First-principles data

compound  case  method  remark  segregation energy from the fifth atomic plane to the topmost plane (negative means favourable) [eV]  ΔE_seg, 5th → 2nd atomic layer (< 0 if favourable) [eV]  seg. energy (5th → 3rd atomic plane, negative if the 3rd is preferred) [eV]  segregation energy to the fourth atomic layer, referenced to the fifth layer (negative if favorable) [eV]
adsorbate-free GaN(11-20)  neutral As atom on N's site, surface cell area 1.14 nm²  HSE06-D3(BJ)//r2SCAN+rVV10  r2SCAN+rVV10 missed its lab check  -3.33  -0.52  -0.31  -0.07